compound	symmetry	case	theory	remark	result	measured
WN2	P6422	(11-20) surface, 6.8 Å film	DFT-PBEsol	-	surface energy 2.6 J/m²	-
delafossite YCuO2	R-3m	Rh substituting for Cu, 25% Rh	DFT-PBEsol	doubtful: differences from other cells or methods may come from unequal k-meshes, smearings or other settings	largest spin moment on one atom 1.159 μB	-
TiIr3	P63/mmc	(10-11) surface, 9.6 Å film	r²SCAN+SOC	-	work function 4.7 eV	-
MnPt5	C2/m	neutral Mn-on-Pt antisite (site 3 of 3), 36-atom cell	DFT (LDA)	-	density of states within about 0.4 eV of the Fermi level 1.039 states/eV per atom; spin polarisation near the Fermi level 4.19 %; net spin moment of the cell 3.772 μB; largest spin moment on one atom 3.520 μB	-
Pd6NbCa	P4/mmm	v_Pd⁰ defect (next to 2 Ca, 2 Nb and 8 Pd), relative to the pure elements, supercell of 32 atoms	AM05	doubtful: it includes the strain energy of another functional's geometry	formation energy 2.1 eV	-
GaCo2Ir(110) slab	F-43m	6.2 Å thin film	r²SCAN+rVV10	doubtful: it includes the strain energy of another functional's geometry	surface energy 2.1 J/m²	-
Ga2InZr2	P4/mbm	Pb_Ga defect, on 1 of 12 sublattice sites	DFT-r2SCAN	-	lattice constant a 7.015 Å; lattice constant c 4.019 Å; mean distance from the doped site to its nearest neighbour 2.596 Å; change in volume per atom 2.221 %	-
Ni14MnMo	P4/mmm	Co_Ni defect (site 1 of 5), on 1 of 28 sublattice sites	MACE-MPA-0 (machine-learned potential)	-	substitution energy 0.0 eV	-
SrScAgSeTe2	Cmcm	(010) surface, 14.1 Å film	r²SCAN+D3(BJ)-ATM	-	electron affinity 2.1 eV	-
In5N3P2	R3m	v_N⁰ defect (site 1 of 3), relative to the pure elements, supercell of 30 atoms	DFT-r2SCAN	-	formation energy 1.5 eV	-
HgAsP	-	(11-20) thin film, thickness: approx. 9 Å, indexing: ordered cell, substitution: N for outermost P	HSE12s	-	calculated band gap 0.6 eV	-
TaSi2	P3212	-	DFT (LDA)	-	density of states within about 0.4 eV of the Fermi level 0.301 states/eV per atom	-
ordered Hg0.5Zn0.5Se(110) slab	I-42d	4.2 Å thin film	DFT-HSE06	-	ionization potential 6.2 eV	-
β-NaFeO2-type InLiS2(100) slab	-	3.4 Å thin film	MVS	-	calculated band gap 3.5 eV	bulk InLiS2 (orthorhombic, Pna21): band gap = 3.57 eV
CaZnPH	P63mc	(11-20) surface, 6.0 Å film	DFT-r2SCAN	-	ionization potential 4.4 eV	-
SnAu8(001) slab	I4/mmm	6.1 Å thin film	DFT-r2SCAN	-	work function 4.8 eV	-